{"compound": "Cd4MgS3Se2", "space_group": "#1", "system": "neutral antisite selenium on the sulfur sublattice (Se_S) (next to 1 Cd and 3 Mg), relative to the pure elements, supercell of 30 atoms", "method": "PET-OMat-S (machine-learned potential)", "formation energy [eV]": 0.17}
{"compound": "GaNbPt6", "space_group": "#123", "system": "neutral gallium monovacancy (V_Ga), relative to the pure elements, supercell of 32 atoms", "method": "hybrid DFT (HSE06)", "remark": "doubtful: it includes the strain energy of another functional's geometry", "formation energy [eV]": 2.48}
{"compound": "Ga2Se6Zn3", "space_group": "#146", "system": "neutral zinc monovacancy (V_Zn), relative to the pure elements, supercell of 44 atoms", "method": "MACE-MPA-0 (machine-learned potential)", "formation energy [eV]": 2.45}
{"compound": "Cu4InSb", "space_group": "#216", "system": "neutral antisite copper on the indium sublattice (Cu_In), relative to the pure elements, supercell of 24 atoms", "method": "DFT-PBEsol", "remark": "doubtful", "formation energy [eV]": 0.14}
{"compound": "AlHfMn4", "space_group": "#216", "system": "neutral hafnium monovacancy (V_Hf), relative to the pure elements, supercell of 24 atoms", "method": "DFT (r2SCAN)", "remark": "doubtful", "formation energy [eV]": 4.42}
{"compound": "GeO4Ti", "space_group": "#26", "system": "neutral titanium monovacancy (V_Ti), relative to the pure elements, supercell of 24 atoms", "method": "MACE-MPA-0 (machine-learned potential)", "remark": "doubtful: it relaxed to a cell whose proportions differ from the given one's by over 8%", "formation energy [eV]": 13.00}
{"compound": "Ca2InO6Os", "space_group": "#14", "system": "neutral oxygen monovacancy (V_O) (next to 1 Os), relative to the pure elements, supercell of 40 atoms", "method": "DFT (LDA)", "remark": "not the ground state; doubtful: it includes the strain energy of another functional's geometry", "formation energy [eV]": 4.97}
{"compound": "HfPd5Zn", "space_group": "#123", "system": "neutral native palladium interstitial (Pd_i), relative to the pure elements, supercell of 28 atoms", "method": "PET-MAD-S 1.6 (machine-learned potential)", "formation energy [eV]": 0.01}
{"compound": "MgIrRhAl", "space_group": "F-43m", "system": "neutral Ir-on-Mg antisite, 32-atom cell, from the pure elements", "method": "DFT (r2SCAN)", "formation energy [eV]": 2.05}
{"compound": "Cl5Cs2OTa", "space_group": "#107", "system": "neutral copper interstitial (Cu_i), relative to the pure elements, supercell of 36 atoms", "method": "r²SCAN+D3(BJ)", "remark": "doubtful: it includes the strain energy of another functional's geometry", "formation energy [eV]": 1.96}
{"compound": "Cu4P2Sc", "space_group": "#136", "system": "neutral antisite copper on the scandium sublattice (Cu_Sc), relative to the pure elements, supercell of 28 atoms", "method": "hybrid DFT (HSE06)", "remark": "doubtful: it includes the strain energy of another functional's geometry", "formation energy [eV]": 3.62}
{"compound": "Pt2Se5Ta2Te3", "space_group": "#156", "system": "neutral antisite selenium on the tellurium sublattice (Se_Te) (site 2 of 3), relative to the pure elements, supercell of 36 atoms", "method": "SevenNet-0 (machine-learned potential)", "remark": "doubtful: it includes the strain energy of another functional's geometry", "formation energy [eV]": -0.75}
{"compound": "AlGa4N6Sc", "space_group": "#156", "system": "neutral antisite scandium on the gallium sublattice (Sc_Ga) (site 1 of 4), relative to the pure elements, supercell of 36 atoms", "method": "WC", "remark": "doubtful: it includes the strain energy of another functional's geometry", "formation energy [eV]": -2.16}
{"compound": "Al3Ca2Rh", "space_group": "#194", "system": "neutral calcium monovacancy (V_Ca), relative to the pure elements, supercell of 36 atoms", "method": "r²SCAN+D3(BJ)-ATM+SOC", "formation energy [eV]": 2.43}
{"compound": "S6Se2Sn3V", "space_group": "#8", "system": "neutral tin monovacancy (v_Sn) (next to 4 S and 2 Se), relative to the pure elements, supercell of 24 atoms", "method": "DFT-PBEsol", "formation energy [eV]": 2.83}
{"compound": "Cl6Cs2TiTl", "space_group": "#148", "system": "neutral cesium monovacancy (V_Cs), relative to the pure elements, supercell of 30 atoms", "method": "DFT (r2SCAN)", "remark": "doubtful: the run may have ended in a false, metastable or unconverged electronic or spin state", "formation energy [eV]": 3.55}
{"compound": "AuGa7La2", "space_group": "#115", "system": "neutral helium interstitial (He_i), relative to the pure elements, supercell of 30 atoms", "method": "DFT (r2SCAN)", "formation energy [eV]": 1.98}
{"compound": "MgRh6W", "space_group": "#123", "system": "neutral antisite tungsten on the rhodium sublattice (W_Rh) (site 1 of 2), relative to the pure elements, supercell of 32 atoms", "method": "hybrid DFT (HSE06)", "remark": "doubtful: it includes the strain energy of another functional's geometry", "formation energy [eV]": 0.83}
{"compound": "C3Ge3Si2", "space_group": "#42", "system": "neutral antisite carbon on the germanium sublattice (C_Ge) (next to 2 Ge and 2 Si), relative to the pure elements, supercell of 40 atoms", "method": "hybrid DFT (HSE06)", "formation energy [eV]": -1.21}
{"compound": "Au2MgSc3", "space_group": "#123", "system": "neutral scandium monovacancy (V_Sc) (13-fold site), relative to the pure elements, supercell of 54 atoms", "method": "DFT-PBEsol", "formation energy [eV]": 1.36}
{"compound": "CrHf2N3", "space_group": "#71", "system": "neutral hydrogen interstitial (H_i), relative to the pure elements, supercell of 30 atoms", "method": "SevenNet-l3i5 (machine-learned potential)", "formation energy [eV]": 0.58}
{"compound": "GaPt4Sn", "space_group": "#123", "system": "neutral antisite platinum on the tin sublattice (Pt_Sn), relative to the pure elements, supercell of 24 atoms", "method": "SCAN+rVV10", "remark": "doubtful: it includes the strain energy of another functional's geometry", "formation energy [eV]": 2.55}
{"compound": "LaPdHg", "space_group": "P31m", "system": "neutral Hg-on-Pd antisite (next to 6 Hg and 3 La), 27-atom cell, from the pure elements", "method": "mBEEF", "remark": "doubtful: it includes the strain energy of another functional's geometry", "formation energy [eV]": 0.63}
{"compound": "Cd8STe7", "space_group": "#38", "system": "neutral tellurium monovacancy (V_Te) (site 1 of 4), relative to the pure elements, supercell of 32 atoms", "method": "DFT-PBEsol", "formation energy [eV]": 2.34}
{"compound": "Y2Ni4Ga3Si", "space_group": "P-4m2", "system": "neutral Ni-on-Ga antisite (4-fold site), 30-atom cell, from the pure elements", "method": "DFT (r2SCAN)", "formation energy [eV]": 0.93}
{"compound": "Ag2Al2Cu", "space_group": "#160", "system": "neutral silver monovacancy (V_Ag) (next to 9 Ag and 3 Cu), relative to the pure elements, supercell of 35 atoms", "method": "DFT (r2SCAN)", "formation energy [eV]": 0.97}
{"compound": "EuRu2P2", "space_group": "I4/mmm", "system": "neutral Eu vacancy, 25-atom cell, from the pure elements", "method": "DFT-PBEsol", "formation energy [eV]": 3.62}
{"compound": "Sb6STe8", "system": "neutral S-on-Sb antisite (site 3 of 3) in a sheet, 30-atom cell, from the pure elements", "method": "hybrid DFT (HSE06)", "remark": "doubtful: it includes the strain energy of another functional's geometry", "formation energy [eV]": 1.76}
{"compound": "Ga8N7P", "space_group": "#8", "system": "neutral nitrogen monovacancy (V_N) (site 4 of 5), relative to the pure elements, supercell of 32 atoms", "method": "DFT (LDA)", "remark": "doubtful: it includes the strain energy of another functional's geometry", "formation energy [eV]": 3.27}
{"compound": "InAl3As3Sb", "space_group": "Amm2", "system": "neutral Al-on-As antisite (next to 3 Al and 1 In), 32-atom cell, from the pure elements", "method": "PET-OMat-S (machine-learned potential)", "formation energy [eV]": 2.81}
{"compound": "S5Se3VW3", "space_group": "#6", "system": "neutral selenium monovacancy (v_Se) (site 1 of 3), relative to the pure elements, supercell of 24 atoms", "method": "r²SCAN+rVV10", "formation energy [eV]": 3.17}
{"compound": "Al3CuNiPdY3", "space_group": "#143", "system": "neutral antisite yttrium on the aluminum sublattice (Y_Al), relative to the pure elements, supercell of 27 atoms", "method": "PET-OMat-S (machine-learned potential)", "formation energy [eV]": 1.28}